Calculated properties

Within B3LYP-D4/C-PCM, Si-N hydrolysis in Si(OSiH3)(NH2)2-NHSiH3 (SiON cluster model, aqueous, H3PO4-assisted) (3 extra explicit H2O, [etchant] = 1 M, associative pathway) (remark: this method missed its lab check; probably overstates the barrier, as another protonated group would leave first; another of the molecules may react from a side branch more easily; ωB97M-V's Si-N barriers are far below those from measured etch rates) is found to have a free-energy increase ΔG at 25 °C between the two states identified by ωB97M-V as setting the barrier of 55.4 kJ/mol.
Within r2SCAN with semicore states, an O atom (bonded to 1 Ga and 3 Zn at 1.85 to 2.10 Å) (the 3rd highest in coupling of 3 such) in amorphous ternary oxide containing gallium and zinc in a mole ratio of 1 to 2 (defect-free, melt-quenched sample 7) (remark: such values missed their lab check; a learned potential made the glass) is found to have an oxygen-17 quadrupolar coupling C_Q of -3.52 MHz.
A surface Al atom (bonded to 3 O, and to C of the adsorbate; 0.2 Å below the adsorbate-free surface's top heavy atom) beside reacted GaMe3 (split into C2H6Ga (on O) and CH3 (on Al)) on clean surface of Al2O3 in the amorphous phase (θ = 0.90 nm⁻²) was studied in r2SCAN+rVV10 (remark: one small patch, and a learned potential made the glass; other products may be lower), where its shortest Al–O bond equals 1.72 Å, its max. Al-O bond distance equals 1.83 Å and its Al–C bond length to the adsorbate equals 1.95 Å.
Within HSE06 at r2SCAN's lattice, the N_{i}–Fe_{Ga} pair in GaN (charge state 0, Cs symmetry) is found to have a N–N bond length at the defect of 1.310 Å.
Within LAK ΔSCF on r2SCAN geometries, an O atom (neighbours Ga at 1.85 Å (which has 4 O), Ga at 1.94 Å (5 O), In at 2.20 Å (6 O)) in amorphous 1:2:1 indium-gallium-zinc oxide (defect-free, melt-quenched sample 6) (remark: not checked against measurements; a learned potential made the glass) is found to have a XPS chemical shift ΔEb of the O 1s level relative to its mean in the defect-free film of -0.26 eV.
The band of the O-H stretch of hydrogen-bonded OH bonded to Si (the higher in wavenumber of 2 such; one mode per cell) at the reacting site after the step Hf-O-H* + InMe3 → Hf-O-InMe2* + CH4 (earlier: HfCl4 binds at O-H and loses Cl as HCl, then H2O replaces the grafted group's Cl with OH, releasing HCl (three times)) on hydroxylated α-cristobalite SiO2(101) (single silanols, 4.9 OH/nm²) (1.6 nm² surface cell) was studied in PBEsol (remark: not checked against measurements; noisy force constants; the product may have lower forms; rough, from few k-points), where its IR intensity per cell summed over both in-plane directions equals 1700 km/mol.
Within CCSD(T) with measured sublimation enthalpies, the reaction Ru(Me-amd)2(CO)2(g) + 4 H2O(g) → Ru(s) + 4 HCN(g) + 6 CO(g) + 11 H2(g) (Me-amd: N,N'-dimethylacetamidinate) is found to have an enthalpy change of the reaction at 298 K of 11.28 eV.
the reaction Ta(CH3)3Cl2* + H* → Ta(CH3)3Cl* + HCl* on N-terminated ε-TaN(10-11) was studied in harmonic transition-state theory on RPBE//rev-vdW-DF2 (remark: a much lower path may exist; only an estimate, as no saddle converged; a reactant or product has no intact minimum), where its 200 °C forward rate constant per site at unit coverages, log10(k/s⁻¹) equals -13.0, its 300 °C forward rate constant per site at unit coverages, log10(k/s⁻¹) equals -8.3 and its 400 °C forward rate constant per site at unit coverages, log10(k/s⁻¹) equals -4.9.
Within r2SCAN with semicore states, an O atom (bonded to 1 In and 2 Ga at 1.84 to 2.12 Å) in amorphous In-Ga oxide (In:Ga = 3:1) (defect-free, quenched sample 6) (remark: such values missed their lab check; a learned potential made the glass) is found to have an oxygen-17 quadrupolar coupling C_Q of 4.51 MHz.
Within r2SCAN with a full core hole, an O atom (of a hydroxyl; neighbours In at 2.13 Å (which has 6 O), In at 2.24 Å (6 O); H at 0.975 Å; 0.98 Å from the defect) at interstitial H (charge +1; as a hydroxyl; nearest metals In at 2.6 Å, In at 2.6 Å, In at 2.8 Å, Zn at 2.9 Å and Zn at 3.1 Å) in amorphous ternary oxide containing indium and zinc in a mole ratio of 1 to 1 (remark: such values missed their lab check; a learned potential made the glass) is found to have an O K-edge absorption onset shift relative to the same atom without the defect of 1.83 eV and an O K-edge absorption centroid shift relative to the same atom without the defect of 0.74 eV.
Ti(CH3)Cl3/N2H4 thermal ALD of TiN (Ti(CH3)Cl3 dosed first) on N/Ti-terminated TiN(100) (doses: 10 Pa for 2 s then 100 Pa for 10 s, with 5 s purges) was studied in a mean-field microkinetic model on optB88-vdW//rev-vdW-DF2 (worse than guessing on published processes) (remark: this model missed its lab check; the model lacks some of a nitride's states, so a lack of growth may be false; growth from the precursor alone may be false; the model has no sink for the precursor's carbon, so any that stays limits growth; self-limited growth), where its net N growth per cycle at 400 °C equals 1.3 atoms/nm² and its net Ti growth per cycle at 400 °C equals 1.3 atoms/nm².
Within rev-vdW-DF2, SiH3SiH2 adsorbed on Si-terminated Mo3Si(110) with 14.8 × 10¹⁴ atoms/cm² of predeposited Si (supercell area of 1.35 nm²) (remark: the layer has a lower arrangement that the search missed) is found to have a total net Bader charge summed over the adsorbate atoms of 0.07 e, a ΔΦ (after minus before adsorption) of -0.06 eV and a highest harmonic vibrational frequency of the adsorbate of 2146 cm-1.
the gas-phase ion-pair formation e⁻ + Zr(SiH3)(NMe2)3 → Zr(SiH3)(NMe2)2⁻ + NMe2⁺ (rearranged) + e⁻ was studied in r2SCAN-D4//ωB97X-D3(BJ) (remark: not checked against measurements), where its thermodynamic threshold energy at 0 K equals 9.14 eV.
an extra Br atom in amorphous Ta2N (in one cell, at the highest saddle of the easiest endless path, with nearby atoms Ta 2.42, Ta 2.43, Ta 2.56, N 2.66, Ta 2.67, N 2.72, N 2.73, Ta 2.76, Ta 2.95 Å away, without zero-point energy) was studied in RPBE on rescaled r2SCAN geometries (remark: not checked against measurements; a most stable site has a host atom moved to another place, and a lower one may have been missed; an unconverged hop may be higher; for H in metallic glasses such barriers are mostly above the measured ones; a learned potential made the glass), where its diffusion activation energy equals 4.21 eV.
The band of the Si-N stretch of NH2 bonded to Si (2 modes per cell) at the reacting site before the step N-H* + SiMe2(NMe2)2 → N-SiMe2(NMe2)* + HNMe2 on β-Si3N4(0001) with surface densities of 6.0 nm⁻² for NH2 and 6.0 nm⁻² for NH (1.5 nm² surface cell) was studied in rev-vdW-DF2 (remark: such values missed their lab check in r2SCAN+rVV10), where its intensity-weighted average harmonic wavenumber equals 811 cm-1.
Within HSE06 on r2SCAN geometries, nickel interstitial at the 30° Shockley partial in Ge (space group Fd-3m) (Burgers vector 1/6⟨112⟩, line along ⟨110⟩, glide plane (111), core structure: glide set, with its core atoms paired along the line, one defect per 16.1 Å of line) (remark: not checked against measurements; an electronic state is unsure) is found to have an equilibrium charge state q at the dislocation core for EF = E_VBM + Eg/2 of 0.00 e and a ground-state charge of the defect in bulk material away from the dislocation, EF at the middle of the band gap of 0.00 e.
Within r2SCAN-D4//ωB97X-D3(BJ), gaseous CoCl3 (name: cobalt trichloride) (remark: not checked against measurements; this method's vertical and adiabatic electronic energies are in an impossible order, so at least one is poor) is found to have a vertical IP of 10.67 eV.
Within RPBE//r2SCAN+rVV10, the clean p(2×2)-reconstructed Si(100) surface with asymmetric (buckled) dimers after uptake of 6.8 I atoms/nm² (1.18 nm² supercell) (remark: r2SCAN+rVV10 missed its lab check on level shifts) is found to have a change in vacuum level on surface modification, aligned to the potential in the slab interior of 0.07 eV.
MgZnO2 (space group 26, Pmc2₁) with an Hf concentration of 6.6×10²⁰ cm⁻³ on Zn sites (3.12% of them) (ordered alloy, periodic dopants in charge state q = 0, undoped lattice parameters from r2SCAN, w/o SOC) was studied in LAK on r2SCAN geometries (remark: not checked against measurements; the conduction band edge is ill-defined), where its ΔE of the lowest split CBM level (doped minus undoped) equals -0.235 eV, its unfolding weight of the lowest-energy CBM sublevel equals 76 %, its conduction band edge shift ΔEc on doping (second-lowest split level) equals 0.736 eV and its spectral weight of the second-lowest level of the split conduction band edge equals 21 %.
Within rev-vdW-DF2//r2SCAN+rVV10, the reaction O-H* + SiH(NMe2)3 → O-SiH(NMe2)2* + HNMe2 (first ligand exchange) on hydroxylated m-HfO2(-111) (2.3 terminal OH nm⁻², 2.3 bridging OH nm⁻²) (cell area 1.31 nm²) (remark: not checked against measurements) is found to have a reactant adsorption energy (negative if bound) of -1.10 eV and a ΔE_rxn (separated reactants → separated products, best site found) of -1.53 eV.
Within HSE06 ΔSCF, an O atom (bonded to 2 Si at 1.63 to 1.64 Å with an angle of 149°; 2.0 Å from the defect's centre; at the Si/SiO2 interface at the channel's upper face) at a Si dangling bond (backed by two Si and one O) with added F (charge 0; 0.1 Å into the amorphous SiO2 from the Si/SiO2 interface at the channel's upper face) in a stack of HfO2/SiO2/Si(001) stack (model 2) (remark: atoms' shifts narrowly missed their lab check; one small model of the interface) is found to have an EB(O 1s) − mean EB(O 1s, interior of defect-free a-SiO2 on the upper channel face) of -1.03 eV.
A Si atom (in C3H9Si; bonded to 3 C, and to Au of the surface) of the adsorbed product of the step SiMe3(NMe2) → SiMe3* + NMe2* on bare (111)-oriented gold surface (θ = 0.86 nm⁻²) was studied in r2SCAN ΔSCF on r2SCAN+rVV10 geometries (remark: its lab check passed, but had no case like this; the real surface's full reconstruction is left out; the product may have lower forms), where its Si 2p3/2 core-level binding energy (CLBE, Fermi-level reference, aligned to one measured peak) equals 99.40 eV.
A C atom (bonded to N and 2 C; C-N 1.37 Å, C-C 1.40 to 1.41 Å) of intact adsorbed benzotriazole on hydroxylated monoclinic ZrO2 (-111) facet with 4.5 μ-OH groups per nm² (θ = 0.75 nm⁻²) was studied in r2SCAN+rVV10 (remark: at best metastable, as a reacted form is lower; a bond of the surface opens), where its height z (z = 0 at the top heavy atom of the adsorbate-free surface) equals 3.2 Å.
An O atom (neighbours Ga at 1.81 Å (which has 4 O), In at 2.12 Å (6 O), In at 2.15 Å (6 O); 1.58 Å from the defect) at an O vacancy (charge +2; the missing O was bonded to 3 In and 1 Ga; nearest metals In at 2.0 Å, Ga at 2.2 Å, In at 2.4 Å, In at 2.8 Å and Zn at 3.5 Å) in InGaZnO4 (amorphous, low density, 4.75 g/cm³) (1 eV line broadening, absolute energy scale set by the measured peak of ZnO) was studied in r2SCAN with a full core hole (remark: such values missed their lab check; a learned potential made the glass), where its photon energy at which the O K-edge absorption cross section first reaches 0.25 Mb equals 531.57 eV, its O K-edge XAS centroid (528–548 eV) equals 538.69 eV, its oxygen K-edge absorption peak energy (1st of 3 peaks) equals 533.5 eV, its energy of the 2nd of 3 peaks in the O K-edge XANES equals 539.3 eV and its energy of the 3rd of 3 peaks in the O K-edge XAS spectrum equals 543.4 eV.
the reaction N2O* → N2* + O* on Rh(111) precovered with 1.3 hfac per nm² (1.57 nm² cell, hfac: hexafluoroacetylacetonate) was studied in harmonic transition-state theory on r2SCAN+rVV10//rev-vdW-DF2 (remark: the same calculation in rev-vdW-DF2 missed its lab check on clean surfaces' barriers; the slab's lower magnetic state isn't used), where its log10 of the forward rate coefficient in s⁻¹ at 200 °C equals 11.9, its log10 of the forward rate coefficient in s⁻¹ at 300 °C equals 12.2, its log10 of the forward rate coefficient in s⁻¹ at 400 °C equals 12.3, its log10 of the reverse rate coefficient in s⁻¹ per surface site at 300 °C, for unit coverages of the reacting species equals -13.0 and its log10 of the reactive sticking probability at 300 °C, assuming no blocking by the layer equals 0.0.
The Ti_{Mg}–Ga_{Mg} pair in MgO (lowest-energy structure taken separately for each charge) was studied in DD-r2SCAN (remark: the supercell may bias an open shell's anisotropy; not checked against measurements), where its lowest principal value of the defect elastic dipole, q = +1, Fermi energy at the valence-band maximum (expansion positive) equals 3.1 eV, its elastic dipole P_mid (intermediate eigenvalue, positive for outward expansion of the crystal), charge +1, EF = VBM equals 3.3 eV and its maximum principal elastic dipole, charge +1, EF − E_VBM = 0 (positive for expansion) equals 5.3 eV.
Within harmonic transition-state theory on RPBE//rev-vdW-DF2, the reaction Cu(cyclo[CCH2CH2CHCHCH2CH2CH])* → Cu* + cyclo[CCH2CH2CHCHCH2CH2CH]* on Al/Cu-terminated θ-CuAl2(101) (remark: the saddle has no imaginary mode on a rigid slab; the saddle is mainly another motion than the bond's breaking) is found to have a log10 of the forward rate coefficient in s⁻¹ at 200 °C of 9.1, a log10 of the forward rate coefficient in s⁻¹ at 300 °C of 9.5, a log10 of the forward rate coefficient in s⁻¹ at 400 °C of 9.9 and a log10 of the reverse rate coefficient in s⁻¹ per surface site at 300 °C, for unit coverages of the reacting species of 6.8.
Within transition-state theory on r2SCAN+rVV10, the reaction Ti-O + H2S → Ti-SH + H-O of one molecule with one Ti-O bond in TiO2 (amorphous) (single reaction site chosen for low ETS and low E_product, 2.08 Å bond, first shell of attacked Ti: 5 O, of leaving O: 2 Ti, θ(Ti–O–Ti) = 143°) (remark: not checked against measurements; a learned potential made the glass; other bonds change too; includes the molecule's move from another atom, where it may react more easily; the attacked bond doesn't fully break; no tunnelling or back reaction) is found to have a decadic logarithm of the kinetic prefactor in s⁻¹ with the zero-point vibrational term at 25 °C of 14.4, a decadic logarithm of the kinetic prefactor in s⁻¹ with the zero-point vibrational term at 400 °C of 13.5 and a decadic logarithm of the kinetic prefactor in s⁻¹ with the zero-point vibrational term at 900 °C of 13.2.
Within LDA on r2SCAN+rVV10 geometries, a short-circuited W(110)/ZrO2(001)/W(110) capacitor with a polar Pca2_1 film (8 cation planes thick, bcc W strained to fit the film, abrupt single-domain model, polarization counted from cubic fluorite, with 1 O added for each outermost cation at its top interface, polarized away from the top interface) (remark: not checked against measurements) is found to have an Ez in the film (+z along the out-of-plane polarization) of 0.1 MV/cm.
An O atom (bonded to 2 In and 1 Zn; to 3 In and 1 Zn without the defect; 3.74 Å from the defect) at an O vacancy (charge 0; the missing O was bonded to 1 In, 1 Ga and 1 Zn; nearest metals In at 1.8 Å, Ga at 2.5 Å, Zn at 2.6 Å, Zn at 2.7 Å and In at 3.3 Å) in amorphous 3:2:1 indium-gallium-zinc oxide was studied in HSE06 on r2SCAN geometries (remark: such values missed their lab check; a learned potential made the glass; it may ionize in a larger cell), where its oxygen-17 quadrupolar coupling C_Q equals 3.19 MHz.
Within rev-vdW-DF2, the band of the C-C stretch of CH bonded to two C and Co (the lower in wavenumber of 2 such; one mode per cell) at the reacting site after the step CoCp(CO)2 → Co(C5H5)(CO)* + CO* on Mo(110) with no preadsorbed species (1.1 nm² surface cell) (remark: such values missed their lab check in r2SCAN+rVV10; the product may have lower forms) is found to have a harmonic vibrational frequency of 1100 cm-1.
Within PBEsol, the step edge parallel to [1-10] between (110) terraces of Ir (space group Fm-3m) (9-fold coordinated Ir atom (neighbors within 3.25 Å) on the stepped (5 5 -1) surface with 9.6 Å wide terraces and unreconstructed single-layer steps) is found to have a displacement Δz from the ideal bulk site along the outward normal of the vicinal surface of -0.07 Å, an average relative bond-length change Δd/d_bulk of -1.5 % and a mean energy of the filled d states (EF set to zero) of -3.35 eV.